| Formula | Case | Functional | Remark | ⁸⁹Y isotropic hyperfine coupling constant [MHz] | Y-89 axial HFCC b (A∥ = a_iso + 2b) [MHz] |
|---|---|---|---|---|---|
| cubic Y2O3 | vanadium-on-Y substitution, charge -1, spin 3/2, on the Y site with 6 O at a mean 2.28 Å, about S6 symmetry, nucleus: Y with 6 O at 2.23 to 2.33 Å, 3.45 Å from the atom with the most spin, mean of 6 alike | r2SCAN on HSE06 geometries | hardly checked against measurements for such a metal; the isotropic part lacks core polarization | -0.94 | -0.08 |